DFT results

InNi2Sc3 (space group P4/mmm) by r²SCAN → average Bader charge of Sc 1.45 e, average Bader charge of Ni -1.61 e, average Bader charge of In -1.12 e
Zn5Ba (space group P6/mmm) by r²SCAN → average Bader charge of Ba 1.11 e, average Bader charge of Zn -0.22 e